At the optB88-vdW//r2SCAN+rVV10 level, MoO2Cl2 adsorbed on a full inhibitor layer of trichloro(propyl)silane (bound by Si(nPr)Cl3 → SiC3H7* + 3 Cl*; 2.0 per nm²), less one molecule per cell, on bare (110) face of molybdenum (1.54 nm² surface unit cell) (remark: not checked against measurements; the inhibitors move aside, over an unknown barrier; the reference layer relaxed to a lower form) shows a molecular adsorption energy (negative if bound) of -3.63 eV.

At the HSE06 on r2SCAN geometries level, an In atom (bonded to 5 O at 2.06 to 2.22 Å) in amorphous oxide of In and Zn in the atomic ratio 5:1 (defect-free, melt-quenched sample 2) (remark: such values missed their lab check, which had only other elements; a learned potential made the glass) shows a C_Q(¹¹⁵In) of 131 MHz.

At the optB88-vdW//rev-vdW-DF2 level, the elementary step CHCHCHCHCHCH* + * → CHCHCHCHCHC* + H* on Ni(111) (remark: the same calculation in rev-vdW-DF2 missed its lab check) shows a transition-state energy relative to the adsorbed reactant of 0.64 eV.

According to r2SCAN, wurtzite GaN with In on 16.7% of the cation sites ((0001) film at +2% biaxial strain, one quasi-random Ga40In8N48 cell) (remark: the same calculation in r2SCAN+rVV10 missed its lab check) has an ε∞,⊥ of 5.93 and an optical dielectric constant along the c-axis of 5.95.

According to r2SCAN with half a core hole, an O atom (neighbours In at 2.09 Å (which has 6 O), In at 2.13 Å (5 O), In at 2.13 Å (5 O)) in amorphous oxide of In and Ga in the atomic ratio 3:1 (no defects, quench no. 1, restructured to lower energy, spectral broadening 1 eV, energy calibration based on the experimental peak position of ZnO) (remark: such values missed their lab check; a learned potential made the glass) has an O K-edge onset energy (σ = 0.25 Mb) of 530.91 eV, a centroid energy of the O K-edge absorption spectrum between 528 and 548 eV of 538.21 eV, a photon energy of the 1st of 4 absorption maxima at the oxygen K edge of 533.3 eV, an energy of the 2nd of 4 maxima in the oxygen K-edge X-ray absorption spectrum of 538.6 eV, an O K-edge XAS peak energy E_peak (3rd of 4) of 541.7 eV and an energy position of peak 4 of 4 in the O K-edge X-ray absorption near-edge structure of 543.7 eV.

At the PBE0-D3(BJ)/SMD//B3LYP-D4 level, the H3PO4-assisted Si(NH2)F2-N(SiH3)2 + H2O reaction (aqueous Si–N cleavage, silicon nitride cluster model) (with 3 extra explicit water molecules and 1 M etchant, via an associative route) (remark: this method missed its lab check) shows a G(reactant complex) − G(separated reactants) at 25 °C of 34.3 kJ/mol, a G(first intermediate, adduct) − G(separated reactants) at 25 °C of 5.8 kJ/mol, a Gibbs free energy change from the separated reactants to the second intermediate, an adduct, at 25 °C of -17.1 kJ/mol, a free energy of the Si–O bond-forming transition state TS3 relative to the isolated reactants at 25 °C of 7.7 kJ/mol, a G_rel of the 3rd intermediate (adduct, T = 25 °C, zero at isolated reactants) of -20.9 kJ/mol and a free energy of the fourth transition state (Si–O bond breaking with hydrogen transfer) with respect to the isolated reactants at 25 °C of 4.0 kJ/mol.

According to r2SCAN, an In atom (bonded to 5 O and 1 H; to 6 O without the defect; 1.81 Å from the defect) at interstitial H (charge -1; as H on metal; nearest metals Zn at 1.7 Å, In at 1.8 Å, Ga at 2.8 Å, In at 3.2 Å and Zn at 3.2 Å) in non-crystalline In–Ga–Zn oxide with [In]:[Ga]:[Zn] = 1:3:2 (remark: not checked against measurements; a learned potential made the glass; the structure isn't a minimum in HSE06; usually not the lowest form at this charge; without the cell's charged background, about 0.2 eV higher per unit of positive charge; with the core hole its sign may differ) has an initial-state ΔBE(In 1s) vs. the In mean in the defect-free film of -0.03 eV and a ΔEB(In 1s, initial state) with respect to the same site in the defect-free cell of 0.57 eV.

According to r2SCAN+rVV10, Cr(CO)6 adsorbed on a free monolayer of MoS2 (coverage 0.72 per nm², intact) (remark: not checked against measurements) has an E_ads (negative for stable adsorption) of -0.35 eV.

According to DD-PBE0 on HSE06 geometries, a Ti-for-Si substitution complexed with H in an interstitial position in β-silicon nitride (space group P63/m) (charge 0, spin 1/2, about Cs symmetry, nucleus: Si with 4 N at 1.73 to 1.74 Å, 4.64 Å from the atom with the most spin) has a net unpaired spin inside the atomic Voronoi polyhedron of 0.001 electrons.

According to rev-vdW-DF2, *H2O + *F → *HF + *OH on Co(0001) has a d(O–H) at the transition state for the bond being cleaved of 1.31 angstrom, a H-F bond length in the transition state (forming bond) of 1.08 angstrom, a magnitude of the imaginary vibrational wavenumber at the saddle point, slab kept rigid of 119 cm-1, a net Bader charge of the adsorbate at the transition state of -0.66 e and a ΔE_ZPE‡ for the forward reaction of -0.07 eV.

At the r2SCAN with semicore states level, a Ga atom (bonded to 5 O at 1.88 to 1.93 Å) in amorphous oxide of In and Ga in the atomic ratio 1:5 (defect-free, melt-quenched sample 1) (remark: such values missed their lab check; a learned potential made the glass) shows a nuclear quadrupole coupling constant C_Q of ⁷¹Ga of -12.9 MHz.

At the r2SCAN-D4//PBE0-D3(BJ) level, the gas-phase reaction MgCp(hmds) → MgCp + hmds (hmds: bis(trimethylsilyl)amido) (remark: not checked against measurements) shows a reaction enthalpy for bond cleavage at 298 K of 373.5 kJ/mol.

According to HSE06, La on Zn's site in ZnInGaO4 (space group R3m) (with the pure elements as reservoirs) (remark: a hybrid suits this metal reservoir poorly; not checked against measurements) has a formation energy (EF = Eg/2) of -4.37 eV, a most stable charge state with the Fermi level at midgap of 1 e and a charge-state +1 formation energy (EF at the VB maximum) of -5.89 eV.

According to B2GP-PLYP-D3(BJ)//ωB97X-D3(BJ), gaseous Mo(OMe)4 (name: tetramethoxomolybdenum) (remark: a ground state's spin is unsure) has an Eel(S = 1) − Eel(S = 0) of 0.05 eV.

At the HSE06 on r2SCAN geometries level, an O atom (neighbours Ga at 1.85 Å (which has 4 O), Zn at 1.88 Å (4 O), Zn at 1.91 Å (5 O); 5.19 Å from the defect) at an O vacancy holding one H (charge 0; as H on metal; the missing O was bonded to 3 Ga; nearest metals Ga at 1.8 Å, Ga at 1.9 Å, Ga at 2.3 Å, Ga at 2.9 Å and Ga at 3.3 Å) in amorphous Ga-Zn oxide (Ga:Zn = 5:1) (remark: not checked against measurements; a learned potential made the glass; this form is never the stable one in HSE06) shows an isotropic ¹⁷O hyperfine constant a_iso of -74.0 MHz, a principal ¹⁷O HFCC (smallest in magnitude) of -59.0 MHz, an oxygen-17 principal hyperfine parameter A of intermediate magnitude of -60.0 MHz and a largest-magnitude principal value of the ¹⁷O hyperfine tensor of -104 MHz.

According to r2SCAN molecular dynamics, one impact of a neutral 8 eV He atom on uncovered W(100) substrate (incident along the normal, on a line that passes 1.16 Å from W at the top and 1.63 Å from W at the top, slab at 0 K) (remark: one trajectory, not a mean) has a d_max(He) below the top atom of the target (negative above it) of -0.50 angstrom, a nearest approach of the impinging particle to any tungsten atom of 1.35 angstrom and a peak recoil kinetic energy of any single W atom in the slab of 0.47 eV.

At the r2SCAN level, substitutional N on the O site in amorphous In-Zn-O (In:Zn = 1:1) (O site, first-shell In at 2.10, 2.14, 2.17 and 2.18 Å in the undefected cell) (remark: a learned potential made the glass; not checked against measurements, and a related check on crystals missed; a single hole may be bound too weakly; one site in one model) shows a charge-state transition level (+/0) under the CBM of -0.09 eV, a charge-state transition level (0/−) under the CBM of 0.61 eV, a charge-state transition level (+/0) referenced to the VBM of 0.98 eV and a charge-state transition level (0/−) referenced to the VBM of 0.28 eV.

At the transition-state theory on rev-vdW-DF2//r2SCAN+rVV10 level, the reaction Mg(C5H5)2(g) → MgC5H5* + C5H5* (dissociative adsorption; MgC5H5 goes to the N atom and C5H5 to the In atom) at two bonded surface atoms (bare In and bare N) on clean InN(10-10) (1.61 nm² cell) (remark: r2SCAN+rVV10 missed its lab check on barriers; a higher saddle may lie on the way; the saddle covers only a later part of the step; the saddle may be that of another motion) shows a log10(k/s⁻¹) from an intermediate at 400 °C of 7.3, a log10(k/s⁻¹) from an intermediate at 550 °C of 8.3 and a log10(k/s⁻¹) from an intermediate at 700 °C of 9.1.

At the r2SCAN level, hexagonal LiPd (space group P-6m2) (remark: not checked against measurements) shows an electron-phonon coupling constant λ of 0.113, a λtr along the a axis of 0.0990, a transport electron-phonon coupling strength λtr for current along c of 0.105 and an Allen-Dynes logarithmic average phonon frequency of 16.4 meV.

According to r2SCAN, an asymmetric Σ3 (110)/(114) [1-10] tilt boundary in diamond-cubic carbon (remark: not checked against measurements) has a single-crystal cleavage work parallel to the boundary planes of 11.98 J m⁻².

According to LAK + defect scattering theory, Cu on Si's site in NiSi2 (space group Fm-3m) (remark: not checked against measurements; the real crystal may never be dilute in its defects) has a residual resistivity per atomic percent in the dilute limit of 9.14 μΩ cm per at.%.

According to PBEsol, a 6-atom Rh cluster on the bare TiC(100) surface (most stable cluster geometry obtained, surface reaction not included) (remark: the same calculation in r2SCAN+rVV10 missed its lab check; a larger cell may hold a lower, longer shape; rests on an intact structure that is metastable against reacting with the surface) has an energy required to detach a single atom from the cluster onto the bare surface as an isolated adatom of 1.41 eV, a dissociation energy into adsorbed 4-atom and 2-atom clusters of 1.47 eV and a dissociation energy into adsorbed 3-atom and 3-atom clusters of 1.78 eV.

At the rev-vdW-DF2//r2SCAN+rVV10 level, the reaction F(g) → F(surface) on F/GaN(10-10) with 6.1 F atoms nm⁻² adsorbed on the originally clean surface (surface unit cell of 0.99 nm²) (remark: not checked against measurements; a rebuilt layer, which a real surface needn't reach) shows an average ΔE of reaction over the coverage range from zero to the present coverage of -4.31 eV.

According to r2SCAN, a B-for-N substitution in aluminum nitride (remark: the spin is unsure) has a no. of unpaired electrons for defect charge +4 of 0.0, a no. of unpaired electrons for defect charge +3 of 1, a no. of unpaired electrons for defect charge +2 of 0.0, a no. of unpaired electrons for defect charge +1 of 3, a no. of unpaired electrons for defect charge 0 of 2 and a no. of unpaired electrons for defect charge -1 of 1.

At the PBE0-D3(BJ)/SMD//B3LYP-D4 with no outer waters and a literature proton hydration energy level, the aqueous equilibrium [MoO(OH)3(H2O)] + Cl⁻ + H⁺ ⇌ [MoOCl(OH)2(H2O)2] (remark: not checked against measurements, and ωB97M-V/SMD's mean absolute error on binding constants is 8.1 log units) shows a decimal logarithm of the equilibrium constant K at 25 °C of 9.2.

At the LAK on r2SCAN geometries level, an O atom (bonded to 4 Zn; 3.63 Å from the defect) at an O vacancy (charge +2; the missing O was bonded to 1 In and 3 Zn; nearest metals Zn at 1.9 Å, In at 2.6 Å, Zn at 2.7 Å, Zn at 2.7 Å and Zn at 3.1 Å) in amorphous In-Zn oxide (In:Zn = 1:3) (remark: such values missed their lab check; a learned potential made the glass) shows a ¹⁷O quadrupolar coupling constant C_Q of -2.23 MHz.

According to rev-vdW-DF2, Rh(hfac)(CO)2 adsorbed on Rh(211) (hfac: hexafluoroacetylacetonate) (remark: this method missed its lab check) has an adsorption energy (negative values indicate binding) of -3.89 eV and an E_f [Rh(s)/CH4(g)/H2O(g)/HF(g)/H2(g) references] of 10.20 eV.

At the RPBE + dilute-defect thermodynamics level, a missing Al atom in tetragonal Os2Al3 (space group I4/mmm) (Wyckoff site with 4 equivalent positions per conventional cell, point symmetry 4mm) (remark: the same calculation in r2SCAN missed its lab check on diffusion in compounds; uses lower magnetic states in which it wasn't relaxed) shows an apparent defect formation energy at 300 °C, stoichiometric composition of 2.18 eV, an effective defect formation energy E_f,eff from the local Arrhenius slope of concentration at 300 °C, off-stoichiometric with 0.2 at.% excess Al of 2.69 eV and an effective defect formation energy E_f,eff from the local Arrhenius slope of concentration at 300 °C, off-stoichiometric with 0.2 at.% excess Os of 1.66 eV.

At the r2SCAN + Landauer transport level, the bcc Mo(110) / P63/mmc Al3Ir(11-20) junction (listed from the bottom up, matched at 9:1 surface cells, strained by up to 2.8%, close-packed rows parallel) (remark: this method missed its lab check on sharp joins of pure metals; an idealized interface) shows a RA product of 6.51 fΩ m², a mean electron reflectivity seen from the lower Mo of 90.7 %, a R̄ for electrons incident from the upper Al3Ir of 57.6 % and a specific Landauer conductance (per unit area) of 0.1139 ×10¹⁵ S/m².

According to harmonic transition-state theory on optB88-vdW//rev-vdW-DF2, the surface dissociation step CH2NH* + * → CHNH* + H* on N/Ti-terminated TiN(100) (remark: the same calculation in rev-vdW-DF2 missed its lab check on barriers) has a log10 of the rate constant of the forward reaction in s⁻¹ at 200 °C of -0.4, a log10 of the rate constant of the forward reaction in s⁻¹ at 300 °C of 1.7, a log10 of the rate constant of the forward reaction in s⁻¹ at 400 °C of 3.1, a log10 of the site-normalized backward rate constant in s⁻¹ at unit coverages, 300 °C of 6.7 and a log10 of the reactive sticking coefficient at 300 °C of -5.6.

According to LAK + Boltzmann transport with a constant mean free path, pararammelsbergite (nickel diarsenide) (r2SCAN-relaxed structure, a < b < c) (remark: not checked against measurements) has a three-axis average of the transverse orbital MR at a field-mean free path product of 100 T nm of 3.5 %, a three-axis average of the transverse orbital MR at a field-mean free path product of 1000 T nm of 110 %, a relative resistivity change from orbital motion in a longitudinal magnetic field, averaged over three axes at Bℓ = 100 T nm of 0.85 % and a relative resistivity change from orbital motion in a longitudinal magnetic field, averaged over three axes at Bℓ = 1000 T nm of 12 %.

At the r2SCAN+rVV10 level, NiCp2 adsorbed on bare C54-TiSi2(001) (coverage 0.64 per nm², intact) (remark: partly dissociated, with a bond stretched by over 18%; the thin slab distorts; the surface is metastable, as it has a lower form; a bond of the surface opens) shows a surface deformation energy of 1.28 eV, an E_def(adsorbate) of 3.71 eV, an interaction energy between the distorted adsorbate and distorted surface of -8.36 eV and a non-local van der Waals contribution to the adsorption energy of -0.72 eV.